First-principles data

| Crystal | Space group | Functional | Volume [A^3/atom] |
|---|---|---|---|
| Pd2Cd3 | P-3m1, No. 164 | r2SCAN+rVV10 | 19.3 |